Simulation summary

dissociation of adsorbed CHCHCHCH(C)O into adsorbed CHCCHCH(C)O and H on Mo(111) / harmonic transition-state theory on RPBE//rev-vdW-DF2 / log10 k_fwd (s⁻¹) at 200 °C 5.3 / log10 k_fwd (s⁻¹) at 300 °C 6.7 / log10 k_fwd (s⁻¹) at 400 °C 7.7 / base-10 logarithm of the per-site reverse rate constant in s⁻¹ at 300 °C and unit coverages 6.0
step with initial state cyclo[C(C(C)(CH2))CCHC(CH3)(O)CHCH]* and final state cyclo[C(C(C)(CH2))CCC(CH3)(O)CHCH]* + H* on Ru (10-11) / harmonic transition-state theory on optB88-vdW//rev-vdW-DF2 (remark: the same calculation in rev-vdW-DF2 missed its lab check on barriers) / log10 k_fwd (s⁻¹) at 200 °C 7.8 / log10 k_fwd (s⁻¹) at 300 °C 8.8 / log10 k_fwd (s⁻¹) at 400 °C 9.5 / base-10 logarithm of the per-site reverse rate constant in s⁻¹ at 300 °C and unit coverages 7.3